SevenNet-l3i5 (machine-learned potential) gives HfV2W3 (Cmmm) a formation energy of -0.01 eV/atom. DFT (PBEsol) predicts that In2MgPb (P63/mmc) has a formation energy of 0.07 eV/atom. r2SCAN meta-GGA predicts that ordered Cd0.5Zn0.5O (P-4m2) (remark: doubtful: it includes the strain energy of another functional's geometry) has a formation energy of -1.39 eV/atom. SCAN predicts that Ti3GeO8 (P2/m) (remark: doubtful: it includes the strain energy of another functional's geometry) has a formation energy of -3.02 eV/atom. DFT (PBEsol) predicts that ScFe4AlN2 (P-6m2) (remark: not the ground state) has a formation energy of -0.14 eV/atom. DFT (PBEsol) gives TiWAl6 (P4/mmm) a formation energy of -0.28 eV/atom. PET-OMat-S (machine-learned potential) gives MnPt3 (P4/mmm) (remark: not the ground state) a formation energy of -0.37 eV/atom. DFT-LDA gives In8P3As5 (R3m) (remark: doubtful: it includes the strain energy of another functional's geometry) a formation energy of -0.19 eV/atom. SevenNet-l3i5 (machine-learned potential) predicts that ReRu (Pm-3m) has a formation energy of 0.22 eV/atom. r2SCAN+rVV10 gives HgF2 (P42/mnm) (remark: doubtful: it includes the strain energy of another functional's geometry) a formation energy of -1.56 eV/atom. In experiments on HgF2 (Fm-3m), the formation enthalpy is -105 kcal/mol (298 K). r2SCAN meta-GGA predicts that ordered Zr0.5Hf0.5O2 (P21) has a formation energy of -3.87 eV/atom. SevenNet-l3i5 (machine-learned potential) gives TaNb2WRu2 (P4mm) a formation energy of -0.17 eV/atom. SevenNet-l3i5 (machine-learned potential) predicts that SiGe7 (Pmm2) has a formation energy of 0.00 eV/atom. DFT-LDA predicts that BAl3As4 (Amm2) (remark: doubtful: it includes the strain energy of another functional's geometry) has a formation energy of -0.19 eV/atom. MACE-MPA-0 (machine-learned potential) gives Li4Au2PbSn (R3m) a formation energy of -0.47 eV/atom. DFT (PBEsol) gives In2GaScTe6 (P-6m2) a formation energy of -0.30 eV/atom.